According to PBEsol, AuPd2In3 (P4/mmm) has a min. optical phonon freq. at Γ (imag. as negative) of 45.90 cm^-1, a phonon-limited basal-plane resistivity at 300 K of 13.90 μΩ·cm, a c-axis resistivity due to electron-phonon scattering at 300 K of 18.00 μΩ·cm, a λ of 0.526 and a 300 K electron mean free path of 8.224 nm.
According to CAM-B3LYP, monoclinic CsNaCdO2 (C2/m) has a min. optical phonon freq. at Γ (imag. as negative) of 25.92 cm^-1.
At the r²SCAN level, orthorhombic YPd (Cmcm) shows a min. optical phonon freq. at Γ (imag. as negative) of 91.73 cm^-1.
At the PBEsol level, cubic potassium hexafluoroniobate (KNbF6) (Fm-3m) shows a min. optical phonon freq. at Γ (imag. as negative) of 20.35 cm^-1.
At the PET-OMat-S (machine-learned potential) level, tetragonal VPt (P4/mmm) (+2% biaxial strain in the (001) plane, other dimensions held) shows a min. optical phonon freq. at Γ (imag. as negative) of 149.8 cm^-1.
According to HSE06, tetragonal Ge3Si7 (I-4m2) has a min. optical phonon freq. at Γ (imag. as negative) of 82.75 cm^-1.
According to PET-OMat-S (machine-learned potential), orthorhombic Ca3BrCl5 (Amm2) has a min. optical phonon freq. at Γ (imag. as negative) of 54.47 cm^-1.
At the PBEsol level, rhombohedral Al2PAs (R3m) shows a min. optical phonon freq. at Γ (imag. as negative) of 85.50 cm^-1, an average electronic part of the relative permittivity of 8.930, a static refractive index n(0) averaged over directions of 2.988 and a n_e − n_o of 0.001.